Simulation summary

Al3Ga2InP6 [P31m] | PBEsol | electron effective mass: 0.30 m_e
SnPbCdS3 [Pm] | PBE (remark: doubtful: the gap is so narrow that the bands may be inverted) | electron effective mass: 0.19 m_e
SnGeSi2O8 [P-1] | WC | electron effective mass: 0.32 m_e
MoSeTe [P6_3mc], 2D sheet, number of layers: 3 | rev-vdW-DF2 (remark: doubtful: the gap is so narrow that the bands may be inverted) | electron effective mass: 0.65 m_e